Computed values

Compound & Symmetry & Method & Density [g/cm³] & Energy above competing phases [meV/atom] \\
\hline
PbCeV2O8 & I-4m2 & r2SCAN+U+rVV10 & 5.54 & 3 \\